DFT results

DFT-HSE06 predicts that titanium incorporated on the ruthenium sublattice in FeSi-type ruthenium monosilicide (P2$_1$3) (1 in 16) (remark: doubtful) has a net spin moment of the cell of 0.250 μB and a largest spin moment on one atom of 0.480 μB.

HSE06+D3(BJ) predicts that a neutral S vacancy (next to 2 Mo and 1 Nb) in Nb2MoVS8 (Pmm2) (24-atom cell) has a net spin moment of the cell of 4.223 μB and a largest spin moment on one atom of 1.425 μB.

r2SCAN+D3(BJ) gives a neutral vacancy on the selenium sublattice (site 3 of 4) in Hf$_3$Sn$_2$S$_2$Se$_8$ (P$\bar{3}$m1) (45-atom cell) (remark: doubtful: the moment doesn't fit the electron count, so bands are partly filled on this k-mesh) a net spin moment of the cell of 1.38 μB and a largest spin moment on one atom of 0.224 μB.

DFT-PBEsol predicts that Fe substituting for Ag in AgInTe2 (I-42d) (1 in 8) has a net spin moment of the cell of 3.074 μB and a largest spin moment on one atom of 2.716 μB.

DFT-r2SCAN predicts that silicon incorporated on the arsenic sublattice in K$_3$Ag$_3$As$_2$ (R$\bar{3}$m) (1 in 8) has a net spin moment of the cell of 1 μB and a largest spin moment on one atom of 0.152 μB.

DFT-PBEsol gives hafnium incorporated on the tantalum sublattice in double perovskite strontium yttrium tantalate (1 in 4) a net spin moment of the cell of 1 μB and a largest spin moment on one atom of 0.120 μB.

DFT-r2SCAN gives a neutral vacancy on the copper sublattice in kaliochalcite (KH$_3$Cu$_2$S$_2$O$_{10}$) (36-atom cell) a net spin moment of the cell of 1 μB and a largest spin moment on one atom of 0.683 μB.

PBEsol+D3(BJ) predicts that a neutral vacancy on the arsenic sublattice in InAl$_3$P$_3$As (Cm) (48-atom cell) has a net spin moment of the cell of 0.949 μB and a largest spin moment on one atom of 0.057 μB.